Simulation summary

- Pd3Ni3Ag2AuSn6 [R3]: PET-OMat-S (machine-learned potential) mean atomic volume 19 Å³/atom